First-principles data

r2SCAN+rVV10 predicts that AgTa4Te8 [R-3m, rhombohedral] has an intensity reflection coefficient at 450 nm of 30 %, an intensity reflection coefficient at 550 nm of 31 %, an intensity reflection coefficient at 633 nm of 37 % and an intensity reflection coefficient at 650 nm of 39 %.
r2SCAN predicts that WPd6Cu [P4/mmm, tetragonal] has an intensity reflection coefficient at 450 nm of 67 %, an intensity reflection coefficient at 550 nm of 70 %, an intensity reflection coefficient at 633 nm of 70 % and an intensity reflection coefficient at 650 nm of 69 %.
r2SCAN gives HfTi2PtN [P4/mmm, tetragonal] an intensity reflection coefficient at 450 nm of 47 %, an intensity reflection coefficient at 550 nm of 48 %, an intensity reflection coefficient at 633 nm of 50 % and an intensity reflection coefficient at 650 nm of 51 %.
r2SCAN predicts that CuPtSe4 [P2/m, monoclinic] has an intensity reflection coefficient at 450 nm of 49 %, an intensity reflection coefficient at 550 nm of 52 %, an intensity reflection coefficient at 633 nm of 52 % and an intensity reflection coefficient at 650 nm of 52 %.